Simulation summary

Ta(cyclo[CCHCHCHCH])(CO)4 adsorbed on Al-terminated Al3Ta(110) by rev-vdW-DF2 => shortest Ta–Al bond length between adsorbate and surface 2.71 Å, d_min(Ta_ads-Ta_surf) 3.29 Å, shortest C–Al bond length between adsorbate and surface 2.06 Å, shortest O–Al bond length between adsorbate and surface 1.81 Å, shortest C–Ta bond length between adsorbate and surface 2.12 Å, longest Ta–C bond in the adsorbed species 2.40 Å